{"compound": "H loss from cyclo[CH2CH2CH2CH2CH2]* to the surface, giving cyclo[CH2CH2CH2CH2CH]* + H*, on Ru(10-11)", "method": "harmonic transition-state theory on rev-vdW-DF2", "remark": "this method missed its lab check on barriers", "log10 of the forward rate constant in s⁻¹ (200 °C)": 8.0, "log10 of the forward rate constant in s⁻¹ (300 °C)": 8.7, "log10 of the forward rate constant in s⁻¹ (400 °C)": 9.2, "log10 of the backward rate constant in s⁻¹ (300 °C, per site at unit coverages)": 4.4, "log10 of the reaction probability per collision from the gas (300 °C)": -1.4}